DFT results

Nb3Ba2O8 in C2/m, no. 12 by PBEsol -> formation energy per atom -2.77 eV atom⁻¹
AlK2F6 in P-3m1, no. 164, external pressure of 5 GPa by r2SCAN -> ΔV/V_0 -9.816 %
SnCoCuAg in Pmmm, no. 47 by optB88-vdW -> lowest optical-branch frequency at the BZ center (negative for an imaginary mode) 59.37 cm-1
In3Al3N3P2As in P1, no. 1, lattice fixed to that of Al3Ga3N3P2As by r2SCAN -> mean nearest-neighbour distance 2.023 angstrom
CuMg7O8 in R-3m, no. 166 by r2SCAN -> V/N 9.3 Å^3/atom
Ir3Cr in Pm-3m, no. 221 by HSE06 -> magnetic moment 0.38 Bohr magnetons per atom
Mn5Ge in R32, no. 155 by r2SCAN (remark: not the ground state; doubtful) -> elastic tensor component C44 70.70 GPa, polycrystalline Poisson's ratio ν (Hill average) 0.209, longitudinal sound velocity v_l (polycrystalline) 4.863 km s⁻¹, polycrystalline shear wave velocity 2.950 km s⁻¹, θ_D from elastic constants 397.2 K
La4O3 in I4/mmm, no. 139, ε_biax = +1% in the (001) plane by SevenNet-0 (machine-learned potential) -> E_strained − E_unstrained 2.125 meV/atom, average of the two in-plane principal stresses (tension taken as positive) 1.670 GPa
L12 Ru3Nb, ε_[110] = -1.2%, uniaxial by PBEsol (remark: doubtful) -> E_strained − E_unstrained 2.289 meV/atom
Cu2Zr2GeSiSb2 in P-4m2, no. 115 by HSE06 -> DOS within ~0.2 eV of E_F 0.131 states/eV per atom, VRH shear modulus G 60.22 GPa, Young's modulus (Voigt–Reuss–Hill average) 152.4 GPa, elastic tensor component C11 199.2 GPa, elastic tensor component C12 77.60 GPa, elastic tensor component C13 78.07 GPa
CdAg3 in P63/mmc by r2SCAN -> DOS within ~0.2 eV of E_F 0.241 states/eV per atom
Fe2AuPdNi4 in P4/mmm by SevenNet-0 (machine-learned potential) -> V/N 12.9 Å^3/atom
Tl2ScYSe4 in P-1, no. 2, ordered, space group P2/m by PBEsol -> V/N 26.3 Å^3/atom
TiSn2Se5Te in P3m1, no. 156 by OFR2 (remark: doubtful: it includes the strain energy of another functional's geometry) -> formation energy per atom -0.58 eV atom⁻¹
Ag2AlNaCl6 in R3, no. 146, external pressure of 6 GPa by HLE17 -> effective mass of electrons 0.42 m₀
NiCo2Fe5 in Cmm2, no. 35 by EAM (force field) -> bulk modulus B_0 170 GPa